Computed values

CuPd$_{2}$Sn (P4/mmm, no. 123) by GGA-PBEsol (remark: doubtful: the cell and its end members may not have kept one structure) => enthalpy of mixing ΔH$_{mix}$ from the Pm$\bar{3}$m end members Pd$_{3}$Sn and Cu$_{3}$Sn -43.46 meV per atom
BaCaBiSbO$_{6}$ (R3, no. 146) by DD-r²SCANH => calculated band gap 4.1 eV
Ti6C5 (C2/m) by LAK => calculated band gap 0.0 eV
LaTaNbIr$_{2}$ (I$\bar{4}$m2, no. 119) by HSE06 hybrid DFT => min. optical phonon freq. at Γ (imag. as negative) 100.1 cm^-1
ordered Hf$_{0.75}$Zr$_{0.25}$Se$_{2}$ (P$\bar{3}$m1, no. 164), at 1 GPa by r²SCAN+rVV10 => min. optical phonon freq. at Γ (imag. as negative) 17.60 cm^-1
LaAuZn$_{2}$Sn (I4mm, no. 107) by SevenNet-l3i5 (machine-learned potential) => C$_{44}$ 11.93 GPa, isotropic Poisson ratio (VRH) 0.405, polycrystalline longitudinal sound velocity 3.126 km/s, polycrystalline shear wave velocity 1.248 km/s, elastic-constant Debye temperature T$_{D}$ 148.5 K
NiCuC$_{4}$N$_{4}$ (Cmcm, no. 63) by rev-vdW-DF2+U => net magnetic moment μ 0.1 μ_B/atom
TaRuCu (I4mm, no. 107) by r²SCAN+SOC => mean density of states in a window of roughly ±0.2 eV centred on E$_{F}$ 0.487 states/eV per atom, average Fermi velocity 1.808 10⁵ m/s
Ru$_{2}$Cu (R32, no. 155) by WC => mean density of states in a window of roughly ±0.2 eV centred on E$_{F}$ 1.301 states/eV per atom
Na$_{5}$PS (P4/mmm, no. 123) by r2SCAN meta-GGA => cell volume per atom 22 Å^3/atom
ScBiAs$_{2}$Se$_{4}$Te$_{2}$ (Cm, no. 8) by MS0 (remark: doubtful: it includes the strain energy of another functional's geometry) => enthalpy of mixing ΔH$_{mix}$ from the Cm end members ScAs$_{3}$Se$_{4}$Te$_{2}$ and ScBi$_{3}$Se$_{4}$Te$_{2}$ 4.591 meV per atom
LaMn2Ga2 (I4/mmm) by WC (remark: not the ground state) => mean density of states in a window of roughly ±0.2 eV centred on E$_{F}$ 1.005 states/eV per atom, spin polarisation in the vicinity of the Fermi level -15.54 %, highest spin magnetic moment among all atomic sites 3.463 Bohr magnetons
ZrSeTe (C2/m, no. 12), -1.6% axial strain in the [100] direction by r²SCAN+rVV10 (remark: without LO-TO splitting) => highest phonon wavenumber at q = 0 (without LO–TO splitting) 237 cm^-1
Y$_{6}$ZnGeN$_{8}$ (P$\bar{4}$2m, no. 111) by r²SCAN+D3(BJ) => cell volume per atom 16 Å^3/atom
ZrHfSe2Te2 (P2/m) by rev-vdW-DF2 => heat of formation -1.2 eV atom⁻¹
CsRbY2O4 (P-6m2), on the lattice of CsRbLa2O4 by r2SCAN meta-GGA => calculated band gap 3.4 eV
InAl$_{3}$N$_{3}$P (Pm, no. 6) by GGA-PBEsol => heat of formation -0.8 eV atom⁻¹
MgPd5 (Cmmm) by PET-MAD-S 1.6 (machine-learned potential) => min. optical phonon freq. at Γ (imag. as negative) 118.7 cm^-1
InAlPAs (Pmm2, no. 25) by GGA-PBEsol (remark: without LO-TO splitting) => highest phonon wavenumber at q = 0 (without LO–TO splitting) 399 cm^-1
MgZn$_{2}$S$_{2}$Te (Imm2, no. 44), -2.4% axial strain in the [100] direction by r2SCAN meta-GGA => lattice thermal conductivity (κ$_{xx}$ + κ$_{yy}$ + κ$_{zz}$)/3 at 300 K 9.291 W/mK, average lattice thermal conductivity of the isotopically pure crystal at 300 K 9.660 W/mK
B2 YZn (Pm$\bar{3}$m, no. 221) by r2SCAN meta-GGA => mean density of states in a window of roughly ±0.2 eV centred on E$_{F}$ 0.914 states/eV per atom, average Fermi velocity 3.781 10⁵ m/s
ScMnAsO (P4/nmm, no. 129), biaxial ε$_{∥}$ = -0.5%, (001) plane by CHGNet 0.3.0 (machine-learned potential) => cell volume per atom 16 Å^3/atom
CaBi$_{2}$S$_{4}$ (R$\bar{3}$m, no. 166) by SevenNet-l3i5+D3(BJ) (machine-learned potential) => cell volume per atom 24 Å^3/atom
Zr$_{8}$Co$_{2}$CuNi (P422, no. 89) by EAM (force field) => cell volume per atom 18 Å^3/atom